Sr4GeTe2 (Cc) by r2SCAN+rVV10 => shear elastic modulus 22 GPa, elastic modulus 53 GPa
Rb3Y18Sn4Se17 (P1) by r2SCAN => shear elastic modulus 36 GPa, elastic modulus 89 GPa
CsAlS2 (C2/c) by r2SCAN => shear elastic modulus 8 GPa, elastic modulus 22 GPa
FrAc2SbTe2 (P6_3/mmc) by r2SCAN+D4 => shear elastic modulus 17 GPa, elastic modulus 44 GPa
LiIn2GaSb2Te2 (P-4m2) by r2SCAN+rVV10 => shear elastic modulus 17 GPa, elastic modulus 45 GPa
La4As2Se3 (Immm) by r2SCAN => shear elastic modulus 22 GPa, elastic modulus 57 GPa
Pd4AsS7 (P2_1) by r2SCAN => shear elastic modulus 32 GPa, elastic modulus 80 GPa
Cs5HgCl4 (P4/mmm) by r2SCAN+rVV10 => shear elastic modulus 10 GPa, elastic modulus 24 GPa
Sc4C3 (I-43d) by r2SCAN => shear elastic modulus 70.3 GPa, elastic modulus 176 GPa
calcite-type FeBO3 (R-3c) by r2SCAN+U => shear elastic modulus 104 GPa, elastic modulus 264 GPa [measured: shear modulus 115.1 GPa (trigonal, 298 K, Hill average of single-crystal stiffnesses, Brillouin scattering)]
Rh2ZnAl (Fm-3m) by r2SCAN => shear elastic modulus 106 GPa, elastic modulus 272 GPa
Mn2O3 (R-3) by r2SCAN+U => shear elastic modulus 72 GPa, elastic modulus 190 GPa
Ta2VSi2 (P4/mbm) by LDA => shear elastic modulus 134 GPa, elastic modulus 335 GPa
Sc4Ta2C5 (Cm) by r2SCAN => shear elastic modulus 136 GPa, elastic modulus 320 GPa
Na2ZnNiO4 (P2/m) by r2SCAN => shear elastic modulus 70 GPa, elastic modulus 178 GPa
PtCuAs4 (P21/c) by r2SCAN => shear elastic modulus 58 GPa, elastic modulus 148 GPa
Y6Ni16Si7 (Fm-3m) by r2SCAN => shear elastic modulus 74 GPa, elastic modulus 191 GPa
Zr36O37 (Amm2) by r2SCAN => shear elastic modulus 127 GPa, elastic modulus 317 GPa
AuTlSb (Pna21) by r2SCAN+rVV10 => shear elastic modulus 18 GPa, elastic modulus 50 GPa
Li10Lu10O19 (P2_1/m) by r2SCAN => shear elastic modulus 70 GPa, elastic modulus 177 GPa
Hf5FeSb2 (I4/mcm) by r2SCAN => shear elastic modulus 58 GPa, elastic modulus 149 GPa
NiO2 (Pnnm) by r2SCAN+rVV10 => shear elastic modulus 134 GPa, elastic modulus 341 GPa
Cs3GaNb4W4O24 (P1) by r2SCAN+U => shear elastic modulus 53 GPa, elastic modulus 135 GPa
CaScInTeSe6 (C2) by r2SCAN+rVV10 => shear elastic modulus 23 GPa, elastic modulus 57 GPa